At the DFT (LDA) level, C15 ZrV2 [Fd-3m] (+2.4% biaxial strain in the (001) plane, other dimensions held) shows a density of states N(E) averaged over approximately E<sub>F</sub> ± 0.2 eV of 1.912 states/eV per atom, a strain-induced change in total energy of 17.86 meV atom⁻¹ and a direction-averaged in-plane stress σ<sub>ip</sub> (positive for tension) of 7.226 GPa.
According to DFT (LDA), ZnZr2NiIn [Cmmm] (at 10 GPa) has a density of states N(E) averaged over approximately E<sub>F</sub> ± 0.2 eV of 0.555 states/eV per atom.
According to DFT (LDA), Ag2CuSn [Pmm2] has a density of states N(E) averaged over approximately E<sub>F</sub> ± 0.2 eV of 0.258 states/eV per atom, a VRH shear modulus G of 35.46 GPa, an E<sub>Hill</sub> of 96.88 GPa, a Poisson's ratio ν<sub>H</sub> in the Hill approximation of 0.366, a speed of sound (longitudinal, polycrystalline) of 4.093 km s⁻¹ and a transverse acoustic velocity v<sub>T</sub> in polycrystalline form of 1.881 km s⁻¹.
According to DFT-PBEsol, Al<sub>2</sub>RhRu<sub>3</sub>Ti<sub>2</sub> [P4/mmm, no. 123] ((001) plane strained biaxially by -1%) has a density of states N(E) averaged over approximately E<sub>F</sub> ± 0.2 eV of 0.331 states/eV per atom, a strain-induced change in total energy of 4.372 meV atom⁻¹ and a direction-averaged in-plane stress σ<sub>ip</sub> (positive for tension) of -4.492 GPa.
According to DFT (r2SCAN), InCu3O2 [R-3m] (+1.2% biaxial strain in the (0001) plane) has a density of states N(E) averaged over approximately E<sub>F</sub> ± 0.2 eV of 0.047 states/eV per atom, a strain-induced change in total energy of 0.653 meV atom⁻¹ and a direction-averaged in-plane stress σ<sub>ip</sub> (positive for tension) of 0.588 GPa.
At the DFT-PBE level, S [Pmma, no. 51] shows a density of states N(E) averaged over approximately E<sub>F</sub> ± 0.2 eV of 0.478 states/eV per atom.
According to DFT (LDA), CdLiPtSn [F-43m, no. 216] has a density of states N(E) averaged over approximately E<sub>F</sub> ± 0.2 eV of 0.253 states/eV per atom and a mean Fermi speed of 10.15 10⁵ m/s.
At the DFT (LDA) level, C<sub>2</sub>N<sub>3</sub>Nb<sub>4</sub>V [P-6m2, no. 187] (uniaxial [11-20] strain of -2.25%, laterally clamped) shows a density of states N(E) averaged over approximately E<sub>F</sub> ± 0.2 eV of 0.473 states/eV per atom.
According to revPBE, LiZn2 [P6/mmm] has a density of states N(E) averaged over approximately E<sub>F</sub> ± 0.2 eV of 0.275 states/eV per atom, a mean Fermi speed of 9.817 10⁵ m/s, a VRH shear modulus G of 29.85 GPa, an E<sub>Hill</sub> of 74.71 GPa, a stiffness matrix element C11 of 124.7 GPa and a stiffness matrix element C12 of 28.80 GPa.
According to DFT (LDA), GePd<sub>2</sub> [P6<sub>3</sub>/mmc, no. 194] (at p = 12 GPa) has a density of states N(E) averaged over approximately E<sub>F</sub> ± 0.2 eV of 0.493 states/eV per atom.
At the DFT-PBE level, CsB2C6 [Amm2] (+0.8% uniaxial strain along [010]) (remark: doubtful: the k-mesh, or the interpolation on it, may be too coarse) shows a density of states N(E) averaged over approximately E<sub>F</sub> ± 0.2 eV of 0.236 states/eV per atom.
At the PBE+D3(BJ) level, MoS<sub>2</sub>Se<sub>2</sub>Ta [P3m1, no. 156] ([1-100], [11-20] shear strain component = +0.75%) shows a density of states N(E) averaged over approximately E<sub>F</sub> ± 0.2 eV of 0.432 states/eV per atom, a strain-induced change in total energy of 0.239 meV atom⁻¹ and a shear stress of 0.518 GPa.